First-principles data

## diamond-cubic germanium, Ag on a lattice site (Ag(Ge)), in its lowest form at each charge
HSE results
remark: the spin is unsure
transition level above the valence band top at a hydrostatic volume change of -1.5% (0/-1): 0.308 eV
transition level above the valence band top at a hydrostatic volume change of +1.5% (0/-1): 0.323 eV
transition level above the valence band top at -1% strain under uniaxial stress along [110] in the most favourable orientation (0/-1): 0.193 eV
transition level above the valence band top at +1% strain under uniaxial stress along [110] in the most favourable orientation (0/-1): 0.215 eV

## α-quartz SiO2 [P3221], C on Si's site next to Hf on Si's site, in its lowest form at each charge
HSE results
remark: the supercell may bias an open shell's anisotropy; not checked against measurements
transition level above the valence band top at a hydrostatic volume change of -1.5% (+1/0): 1.142 eV
transition level above the valence band top at a hydrostatic volume change of +1.5% (+1/0): 1.268 eV
transition level above the valence band top at -2% biaxial strain in the (001) plane (+1/0): 1.027 eV
transition level above the valence band top at +2% biaxial strain in the (001) plane (+1/0): 1.425 eV
transition level above the valence band top at -1% strain under uniaxial stress along [100] in the most favourable orientation (+1/0): 1.103 eV
transition level above the valence band top at +1% strain under uniaxial stress along [100] in the most favourable orientation (+1/0): 1.199 eV

## α-alumina [R-3c, rhombohedral], Pt at the Al position (Pt(Al)), in its lowest form at each charge
HSE results
remark: the supercell may bias an open shell's anisotropy; not checked against measurements
transition level above the valence band top at a hydrostatic volume change of -1.5% (0/-1): 4.870 eV
transition level above the valence band top at a hydrostatic volume change of +1.5% (0/-1): 4.704 eV
transition level above the valence band top at -2% biaxial strain in the (001) plane (0/-1): 4.924 eV
transition level above the valence band top at +2% biaxial strain in the (001) plane (0/-1): 4.434 eV
transition level above the valence band top at -1% strain under uniaxial stress along [100] in the most favourable orientation (0/-1): 4.842 eV
transition level above the valence band top at +1% strain under uniaxial stress along [100] in the most favourable orientation (0/-1): 4.756 eV

## C [Fd-3m], Pd on C's site, in its lowest form at each charge
HSE results
remark: the spin is unsure
transition level above the valence band top at a hydrostatic volume change of -1.5% (+1/0): 2.279 eV
transition level above the valence band top at a hydrostatic volume change of +1.5% (+1/0): 2.224 eV
transition level above the valence band top at -2% biaxial strain in the (001) plane in the most favourable orientation (+1/0): 2.183 eV
transition level above the valence band top at +2% biaxial strain in the (001) plane in the most favourable orientation (+1/0): 1.924 eV
transition level above the valence band top at -1% strain under uniaxial stress along [110] in the most favourable orientation (+1/0): 2.198 eV
transition level above the valence band top at +1% strain under uniaxial stress along [110] in the most favourable orientation (+1/0): 2.219 eV

## HZO [Pc, monoclinic], complex formed by La at the Zr position and N at the O position (La(Zr)–N(O)), an ordered alloy, in its lowest form at each charge
HSE results
remark: the supercell may bias an open shell's anisotropy; its two charges lie on unlike sites or axes; a charge isn't stable at this strain; not checked against measurements
transition level above the valence band top at a hydrostatic volume change of -1.5% (+1/0): 1.834 eV
transition level above the valence band top at -1% strain under uniaxial stress along [100] (+1/0): 1.882 eV

## baddeleyite-type hafnium oxide, complex formed by F at the O position and S at the O position (F(O)–S(O)), in its lowest form at each charge
HSE results
remark: the pair may not be bound; not checked against measurements
transition level above the valence band top at a hydrostatic volume change of -1.5% (+3/+1): 1.800 eV
transition level above the valence band top at a hydrostatic volume change of +1.5% (+3/+1): 1.890 eV
transition level above the valence band top at -2% biaxial strain in the (001) plane (+3/+1): 1.979 eV
transition level above the valence band top at +2% biaxial strain in the (001) plane (+3/+1): 1.793 eV
transition level above the valence band top at -1% strain under uniaxial stress along [100] (+3/+1): 1.843 eV
transition level above the valence band top at +1% strain under uniaxial stress along [100] (+3/+1): 1.843 eV

## zinc blende gallium arsenide, complex formed by N at the As position and Sn at the Ga position (N(As)–Sn(Ga)), in its lowest form at each charge
HSE results
transition level above the valence band top at a hydrostatic volume change of -1.5% (0/-1): 1.126 eV
transition level above the valence band top at a hydrostatic volume change of +1.5% (0/-1): 1.070 eV
transition level above the valence band top at -2% biaxial strain in the (001) plane in the most favourable orientation (0/-1): 1.037 eV
transition level above the valence band top at +2% biaxial strain in the (001) plane in the most favourable orientation (0/-1): 0.903 eV
transition level above the valence band top at -1% strain under uniaxial stress along [110] in the most favourable orientation (0/-1): 1.019 eV
transition level above the valence band top at +1% strain under uniaxial stress along [110] in the most favourable orientation (0/-1): 1.021 eV

## 2H-aluminum nitride, complex formed by B at the Al position and Ca at the Al position (B(Al)–Ca(Al)), in its lowest form at each charge
HSE results
remark: not checked against measurements
transition level above the valence band top at a hydrostatic volume change of -1.5% (0/-1): 1.509 eV
transition level above the valence band top at a hydrostatic volume change of +1.5% (0/-1): 1.589 eV
transition level above the valence band top at +2% biaxial strain in the (001) plane (0/-1): 1.347 eV
transition level above the valence band top at -1% strain under uniaxial stress along [100] in the most favourable orientation (0/-1): 1.581 eV
transition level above the valence band top at +1% strain under uniaxial stress along [100] in the most favourable orientation (0/-1): 1.511 eV